{"compound": "ordered Ge0.125Si0.875", "space_group": "No. 215", "system": "+2.4% strain along the [111] axis, no transverse cell relaxation", "method": "Tersoff (force field)", "E_strained − E_unstrained [meV atom⁻¹]": 6.646, "uniaxial tensile stress (negative in compression) [GPa]": 4.299}